HSE gives the oxygen vacancy with an added nitrogen atom near the interface of SiO₂ deposited on GaN(1-100) (0.7 Å into the amorphous SiO2 from interface 1) (remark: one site in one model; the defect moves or rebonds away from this site; includes a wider rearrangement of the stack; this method missed its lab check) a thermodynamic charge transition level ε(+2/+1) referenced to the GaN valence band maximum of 0.17 eV and a thermodynamic charge transition level ε(+1/0) referenced to the GaN valence band maximum of 0.35 eV. r²SCAN predicts that a •N≡Si2Ga dangling bond with an added F, near the interface of Si₃N₄ on polar-face GaN (1.1 Å into the amorphous Si3N4 from interface 1, the Ga face, (0001), of GaN against Si3N4) (remark: one site in one model; a lower structure may be missing; the passivant doesn't stay bonded at the defect; the defect moves or rebonds away from this site; the same calculation in HSE06 missed its lab check) has a thermodynamic charge transition level ε(-1/-2) referenced to the GaN valence band maximum of 1.18 eV.